* rock-salt MgO, B replacing Mg complexed with Na replacing Mg, in its lowest form at each charge: hybrid DFT (HSE06) (remark: not checked against measurements) relaxation volume (charge +1, Fermi level at the valence band top) 9.0 Å³, relaxation volume (charge +1, Fermi level at the conduction band bottom) 19.4 Å³
* silanol-bearing (4.9 single SiOH per nm²) α-cristobalite SiO₂(101) given 2.5 HCl per nm², one impact of a neutral 25 eV Ar atom, incident along the normal, on a line that passes 1.64 Å from O 0.3 Å below the top and 1.97 Å from H at the top, slab at 0 K, depths below the host's highest atom, negative above it: r²SCAN molecular dynamics (remark: the total energy wasn't well conserved; one trajectory, not a mean) kinetic energy of the slab (at 37 fs) 1.44 eV, kinetic energy of the slab (at 43.5 fs) 2.73 eV, kinetic energy of the slab (at 54.8 fs) 7.66 eV, kinetic energy of the slab (at 90.8 fs) 8.01 eV, kinetic energy of the slab (at 165.8 fs) 8.82 eV, kinetic energy of the slab (at 285.8 fs) 7.31 eV
* reaction Ni(tmeda)Cl2(g) + H2O2(g) → Ni(s) + tmeda(g) + O2(g) + 2 HCl(g), tmeda: tetramethylethylenediamine: rev-vdW-DF2 (remark: this method missed its lab check, putting depositions too far uphill) electronic reaction energy 2.06 eV, reaction free energy with each gas at 1 bar (200 °C) 0.27 eV, reaction free energy with each gas at 1 bar (300 °C) -0.04 eV, reaction free energy with each gas at 1 bar (400 °C) -0.34 eV
* Rh(100) with adsorbed CF₂O: r²SCAN+rVV10//rev-vdW-DF2 (remark: the same calculation in rev-vdW-DF2 missed its lab check on binding energies; some starts fell apart, so it may be short-lived) harmonic free energy of adsorption at 10 Pa (200 °C) 0.17 eV, harmonic free energy of adsorption at 10 Pa (300 °C) 0.43 eV, harmonic free energy of adsorption at 10 Pa (400 °C) 0.69 eV
* CoSi₂(001)/Pca2_1-Hf₀.₅Zr₀.₅O₂(001)/CoSi₂(001) junction in short circuit with Si termination of both electrodes, 8 cation planes thick, ordered alloy, fluorite-type CoSi2 strained to fit the film, abrupt single-domain model, polarization counted from cubic fluorite, with 1/2 O added and 1/2 H added for each outermost cation at its top interface, polarized away from the top interface: PBEsol on r²SCAN+rVV10 geometries (remark: the same calculation in HSE06 missed its lab check; the electrode is strained by up to 5.1%; an electrode reconstructed) electron barrier (interface that the polarization points away from) 2.05 eV, electron barrier (interface that the polarization points toward) 1.37 eV, hole barrier (interface that the polarization points away from) 1.96 eV, hole barrier (interface that the polarization points toward) 2.65 eV
* interstitial H near the interface of SiO₂ on Si₀.₅Ge₀.₅(001) strained to Si, 4.0 Å into the Si0.5Ge0.5 from interface 2, bonded to 2 Si at charge +1, bonded to 1 Si at charge -1: HISS (remark: one site in one model; shallow levels aren't counted; its depth differs with its charge) stable charge with the Fermi level at the VBM of Si0.5Ge0.5 1 e, stable charge with the Fermi level at the CBM of Si0.5Ge0.5 -1 e
* cubic ZnSe, Sb replacing Se, charge -1, no free-carrier scattering, 1e20 defects/cm³: HSE06 (partly with r²SCAN force constants) + T-matrix and Boltzmann transport (remark: the same calculation in r2SCAN missed its lab check on dopants that give free carriers; the defect's scattering is probably a little low; the change in the bonds probably reaches beyond the atoms calculated) lattice thermal conductivity at 300 K (with only the defect's force-constant change) 15.9 W/(m K)
* reaction MoHCp(CO)3* → MoH(CO)3* + (Cp)* on Mo(110) precovered with 11.4 O per nm², 1.75 nm² cell: r²SCAN+rVV10//rev-vdW-DF2 (remark: the same calculation in rev-vdW-DF2 missed its lab check on clean surfaces' barriers; a bond is so stretched that an adsorbate may be little more than its pieces; it may split as it lands; the layer has a lower arrangement that the search missed; the barrier may be far too high, as the path may not begin at the reactant's lowest pose; the layer rearranges into a higher form than its reference, and a lower one may exist; DFT didn't follow the whole path) activation barrier from the adsorbed reactant 4.40 eV
* amorphous Ga2O3, Ga atom (bonded to 5 O; 3.67 Å from the defect) at an O vacancy (charge 0; the missing O was bonded to 2 Ga; nearest metals Ga at 1.4 Å, Ga at 1.6 Å, Ga at 2.7 Å, Ga at 3.6 Å and Ga at 3.6 Å): DFT (r2SCAN) (remark: not checked against measurements; a learned potential made the glass; with the core hole its sign may differ) initial-state Ga 1s binding-energy shift (relative to its element's mean in the defect-free film) 0.04 eV, initial-state Ga 1s binding-energy shift (relative to the same atom without the defect) 0.03 eV
* gaseous CoH(iPr-amd), name: (N,N'-diisopropylacetamidinato)hydridocobalt: G0W0@ωB97X-D3(BJ)//ωB97X-D3(BJ) (remark: not checked against measurements) binding energy of occupied level 19 (counted from the highest, with levels of like energy grouped) 12.7 eV, binding energy of occupied level 20 (counted from the highest, with levels of like energy grouped) 12.8 eV, binding energy of occupied level 21 (counted from the highest, with levels of like energy grouped) 12.8 eV, binding energy of occupied level 22 (counted from the highest, with levels of like energy grouped) 13.2 eV, binding energy of occupied level 23 (counted from the highest, with levels of like energy grouped) 13.4 eV, binding energy of occupied level 24 (counted from the highest, with levels of like energy grouped) 13.7 eV
* diamond cubic Si, substitutional Pt dopant, charge +1, 1 unpaired electron: PBEsol (partly with r²SCAN force constants) + T-matrix (remark: not checked against measurements; leaves out scattering by the defect's spin or reorientation; rough, as its electronic state depends on the k-points) lowest resonant phonon-scattering frequency (sharp or broad, from the scattering phase shifts) 1.7 THz
* B interstitial at the (112)[1-10] symmetric tilt GB in C11b MoSi₂, most stable interstitial site, one solute atom per 0.82 nm²: DFT (r2SCAN) (remark: not checked against measurements) segregation energy from an interstitial site in bulk MoSi2 (negative if bound) -1.34 eV
* missing O atom near the interface of a SiO₂ film on Si(001), 0.0 Å into the Si from interface 1, total charge 0, reaction: Si-Si + NH3 → Si-NH2 + H-Si: HISS (remark: one path at one site in one model; the bonds that change differ from those named; may include a change elsewhere in the stack; more than one step, with one saddle converged; not checked against measurements) forward barrier 2.03 eV, reverse barrier 1.51 eV
* HfO₂(-111) (monoclinic, hydroxylated, 2.3 terminal OH + 2.3 bridging OH + 2.3 H₂O per nm²), surface Hf atom (bonded to 6 O, and to O of the adsorbate; 1.9 Å below the adsorbate-free surface's top heavy atom) beside reacted acetylacetone (enol) (split into C5H7O2 (on Hf) and H (on O)), coverage 0.76 per nm²: r²SCAN ΔSCF on r²SCAN+rVV10 geometries (remark: its lab check passed, but had no case like this; its calibration, in a metal, may not carry over; other products may be lower; less sure for a transition metal in a compound) core-level Hf 4f7/2 binding energy (from the vacuum level of the adsorbate-free surface, calibrated to one measured line) 21.14 eV
* clean GaAs(110), O atom (bonded to H and C, and to Ga of the surface) of intact adsorbed iPrOH, coverage 0.74 per nm²: r²SCAN on r²SCAN+rVV10 geometries Bader charge of O (ground state) -1.22 e, Bader charge of O (with the core hole, counting its charge) -0.78 e, adsorbate's gain of Bader electrons with the core hole (which overstates the charge transfer) 0.25
* the reactant complex of the gas-phase protolysis TiBr4 + CH3SH → Ti(CH3S)Br3 + HBr, singlet: ωB97M-V//ωB97X-D3(BJ) (remark: not checked against measurements) enthalpy at 298 K relative to the separated reactants -30.2 kJ/mol